Mo2P3As (Cm), (010) facet, 7.9 Å slab | DFT-LDA (remark: doubtful: it includes the strain energy of another functional's geometry) | surface energy: 2.60 J/m2
La3NPBi (P2_1/m), (010) facet, 4.3 Å slab | hybrid DFT (HSE06) (remark: doubtful: it includes the strain energy of another functional's geometry) | surface energy: 0.73 J/m2
B4CO4 (I-4), (110) facet, 4.0 Å slab | MACE-MPA-0 (machine-learned potential) | surface energy: -0.41 J/m2
SrGa2Si2 (P-3m1), (11-20) facet, 8.4 Å slab | DFT-LDA (remark: doubtful: it includes the strain energy of another functional's geometry) | surface energy: 0.85 J/m2
CsICl6 (R-3m), (11-20) facet, 20.0 Å slab | DFT (PBEsol) | surface energy: 0.02 J/m2
In4GaNAs4 (I-4), (100) facet, 18.2 Å slab | DFT (PBEsol) | surface energy: 0.87 J/m2
TaAu (P4/mmm), (101) facet, 11.8 Å slab | DFT (r2SCAN) | surface energy: 1.86 J/m2
LaScCu4 (P6/mmm), (10-10) facet, 14.6 Å slab | DFT (r2SCAN) | surface energy: 1.42 J/m2
La2RuPd (Fm-3m), (110) facet, 12.6 Å slab | r2SCAN+SOC (remark: doubtful: it includes the strain energy of another functional's geometry) | surface energy: 0.88 J/m2
Hf2InC (hafnium indium carbide) (R3m), (11-20) facet, 6.6 Å slab | HSE12s (remark: doubtful: it includes the strain energy of another functional's geometry) | surface energy: 2.31 J/m2
HfNiAl (P-62m), (10-10) facet, 17.7 Å slab | DFT (r2SCAN) | surface energy: 2.43 J/m2
Pd2Ga2Al (P-3m1), (11-20) surface, 8.4 Å film | DFT (r2SCAN) | surface energy: 1.25 J/m2
CaZn2Bi2 (P-3m1), (10-11) surface, 7.0 Å film | DFT (r2SCAN) | surface energy: 0.26 J/m2
Ni2SnSb (Pmmn), (001) facet, 13.5 Å slab | DFT (PBEsol) | surface energy: 1.29 J/m2
YWN3 (Ama2), (100) facet, 3.7 Å slab | r2SCAN+SOC (remark: doubtful: it includes the strain energy of another functional's geometry) | surface energy: 1.29 J/m2
Hf4AuS8 (F-43m), (001) facet, 10.4 Å slab | WC (remark: doubtful: it includes the strain energy of another functional's geometry) | surface energy: 0.49 J/m2